Be2GeSiP4 in I-4 by r²SCAN → ordinary index of refraction n_o (E ⊥ c) 3.022, n (E ∥ c) 3.029
LaBiO2S in P3m1 by r²SCAN → ordinary index of refraction n_o (E ⊥ c) 2.565, n (E ∥ c) 2.571
K6MgO4 in No. 186 by r²SCAN → ordinary index of refraction n_o (E ⊥ c) 1.708, n (E ∥ c) 1.720
caesium dithionate (Cs2S2O6) in No. 186 by r²SCAN → ordinary index of refraction n_o (E ⊥ c) 1.522, n (E ∥ c) 1.539 [measured: refractive index = 1.523 (at 589 nm, in the basal plane), refractive index = 1.5438 (at 589 nm, along c)]